Computed values

a-InGaZnO₄ obtained at a quenching rate of 3 K ps⁻¹, Ga atom (bonded to 4 O; 3.19 Å from the defect) at interstitial H (charge +1; as a hydroxyl; nearest metals Ga at 2.3 Å, Ga at 2.6 Å, In at 2.8 Å, In at 3.1 Å and In at 3.1 Å) by r2SCAN (remark: such values missed their lab check; a learned potential made the glass) => ⁷¹Ga NMR quadrupolar coupling parameter C_Q -9.0 MHz, quadrupole asymmetry parameter η 0.58